Within LDA+U, monoclinic MnSe2O6 (P21/c, monoclinic) is found to have a maximum site-projected spin moment of 2.999 Bohr magnetons.